Calculated properties

tetragonal (P42/nmc) ZrO2 with Gd on 12.5% of the cation sites and compensating vacancies on 3.12% of the O sites, clamped to the polar phase's (111) plane at 0% biaxial strain, in its own lowest orientation, one quasi-random Zr28Gd4O62 cell by PBEsol (remark: the same calculation in r2SCAN+rVV10 missed its lab check; the tetragonal cell is distorted, and is tetragonal only on average) -> average low-frequency dielectric constant at constant strain 35.1, static κ normal to the film at fixed strain, fourfold axis about 55° off the film normal 31.6, smallest principal component of the clamped static dielectric tensor 30.6, intermediate principal value of the clamped static dielectric tensor 34.6, maximum principal value of the clamped static dielectric tensor (constant strain) 39.9
Si at the coincidence interface of Cu(111) with bcc Ta(110), one solute atom per 0.78 nm², matched at 14:10 surface cells, rotated by 10.2°, Ta strained by 3.1% and -2.7% by PBEsol (remark: the same calculation in r2SCAN missed its lab check; an idealized interface, with no sites tried inside the Ta; the conductor would break within itself first) -> change in ideal work of separation per segregant atom, Rice-Wang thermodynamic model, segregant on the Cu fracture surface (negative if embrittling) -0.04 eV
gas-phase dissociative electron attachment e⁻ + AlF3(SMe2) → AlF3⁻ + Me2S by PBE0-D3(BJ)//ωB97X-D3(BJ) (remark: not checked against measurements) -> 0 K thermochemical threshold energy 0.28 eV
Si, Sn_Si–Feᵢ pair, charge +1, spin 3/2, about C2v symmetry, nucleus: Si with 4 Si at 2.35 to 2.36 Å, 4.55 Å from the atom with the most spin, mean of 2 alike by DD-PBE0 on HSE06 geometries -> Voronoi atomic spin population ρ 0.006 electrons
non-polar orthorhombic (Pbcn) ZrO2 with Sc on 12.5% of the cation sites and Nb on 12.5% of the cation sites, stress-free, one quasi-random Zr24Sc4Nb4O64 cell by PBEsol (remark: not checked against measurements) -> calculated bandgap energy (counting any defect levels) 3.65 eV
gaseous Fe(CO)(NO)2, name: carbonyldinitrosyliron by binary-encounter-Bethe (BEB) theory on Hartree-Fock orbitals with an ωB97M-V threshold (remark: not checked against measurements; its ionization threshold is unsure; Hartree-Fock's electronic state may differ from DFT's; spin-contaminated) -> Maxwellian electron-impact ionization rate coefficient at T_e = 2 eV 2.1e-16 m³/s, Maxwellian electron-impact ionization rate coefficient at T_e = 3 eV 1.5e-15 m³/s, Maxwellian electron-impact ionization rate coefficient at T_e = 5 eV 9.7e-15 m³/s, Maxwellian electron-impact ionization rate coefficient at T_e = 10 eV 5.5e-14 m³/s
polar orthorhombic (Pca21) HfO2 with Al on 3.12% of the cation sites and Ta on 3.12% of the cation sites, stress-free, one quasi-random Hf30AlTaO64 cell by r²SCAN+rVV10 -> V/N_cation 32.90 Å3, average polar distortion amplitude per anion, measured from the fluorite positions 0.273 Å
Cl-doped In₂O₃ (Ia-3, 9.5×10²⁰ cm⁻³, 2.08% of O sites substituted), periodic array of neutral dopants, at the undoped r2SCAN lattice, no spin-orbit coupling by HSE06 on r²SCAN geometries (remark: this method missed its lab check) -> calculated shift in bandgap energy from the undoped to the doped crystal (host-like band edges) -0.072 eV
polar orthorhombic (Pca21) HfO2, (011) film at -3% biaxial strain, uniform polarization reversal with the polar and spacer layers swapping roles by r²SCAN+rVV10 (remark: this method missed its lab check; real films switch at far lower fields) -> intrinsic coercive field for forward switching, from the steepest slope of the energy path 17.5 MV/cm, backward intrinsic coercive field (maximum-slope estimate from the switching path) 17.3 MV/cm
interstitial H in non-crystalline In-Zn oxide of metal ratio In:Zn = 2:1, 168-atom sample no. 4 by r²SCAN + transition-state theory (remark: a learned potential made the glass; the activation energy is too high, to judge by measurements) -> log10(D [cm²/s]) (q = +1, T = 100 °C) -20.2, log10(D [cm²/s]) (q = +1, T = 200 °C) -16.1, log10(D [cm²/s]) (q = +1, T = 300 °C) -13.5, log10(D [cm²/s]) (q = +1, T = 400 °C) -11.7
ZnO, Nᵢ, charge +1, spin 1, about Cs symmetry, nucleus: O with 1 N at 1.25 Å and 2 Zn at 2.11 to 2.13 Å, 1.25 Å from the atom with the most spin by HSE06 -> integrated p spin density inside the atomic PAW sphere 0.470 electrons
gaseous ZrEtCl3 by PBE0-D3(BJ) -> permanent electric dipole moment 1.74 D, energy of the highest occupied molecular orbital -7.87 eV, calculated ΔE_HOMO-LUMO 5.67 eV, E_ZPVE 175.5 kJ mol⁻¹, standard absolute molar entropy, 298 K 427 J/(mol K), strongest IR band position (harmonic) 420 cm⁻¹